Calculated properties

- hafnium diselenide (space group R3̄m): HSE06 computed band gap E_g 1.1 eV; vs lab value: HfSe2 (CdI2 type, P-3m1): band gap 1.13 eV (indirect, optical absorption)
- K₂AgPS₄ (space group I4̄), gap: HSE06, wavelength: 1064, thickness: 500: r2SCAN computed E_P at the smallest direct gap 0.18 eV